According to r2SCAN+rVV10 shifted to the HSE06 gap, Ca3P2 [Ia-3] has a direct optical absorption coefficient α at λ = 589 nm of 0.00 per μm and an ideal PCE at 0.5 μm absorber thickness (direct transitions only) of 8.8 %. At the r2SCAN+U+rVV10 shifted to the HSE06 gap level, GaCrF3 [#2] shows a direct optical absorption coefficient α at λ = 589 nm of 0.00 per μm and an ideal PCE at 0.5 μm absorber thickness (direct transitions only) of 17.3 %. According to r2SCAN shifted to the HSE06 gap, Ho3Au3Sb4 [#220] has a direct optical absorption coefficient α at λ = 589 nm of 76 per μm and an ideal PCE at 0.5 μm absorber thickness (direct transitions only) of 23.1 %. According to r2SCAN shifted to the HSE06 gap+SOC, Y3Au3Bi4 [I-43d] has a direct optical absorption coefficient α at λ = 589 nm of 69 per μm and an ideal PCE at 0.5 μm absorber thickness (direct transitions only) of 15.4 %.